With HSE06+D3, we obtain for zirconium triselenide (ZrSe3) (P21/m) a calculated lowest direct bandgap of 1.382 eV.